compound, method, remark, result
Al(C₂H₅)I* → AlI* + C₂H₅* on Al-terminated θ-CuAl₂(001), r2SCAN+rVV10//rev-vdW-DF2, the same calculation in rev-vdW-DF2 missed its lab check, activation energy (Ea) relative to the adsorbed reactant state 0.61 eV
CH₂NH* → CH₂* + NH* on Si-terminated Mo₃Si(110), rev-vdW-DF2, this method missed its lab check, activation energy (Ea) relative to the adsorbed reactant state 1.43 eV; transition-state energy referenced to the vapour-phase reactant -0.27 eV
*N₂H₄ → *NH₂NH + *H over Ru(10-11), r2SCAN+rVV10//rev-vdW-DF2, the same calculation in rev-vdW-DF2 missed its lab check, activation energy (Ea) relative to the adsorbed reactant state 0.77 eV; transition-state energy referenced to the vapour-phase reactant -1.23 eV
decomposition of Al(CH₃)* to Al* + CH₃* over Mo(111), r2SCAN+rVV10//rev-vdW-DF2, the same calculation in rev-vdW-DF2 missed its lab check, activation energy (Ea) relative to the adsorbed reactant state 0.33 eV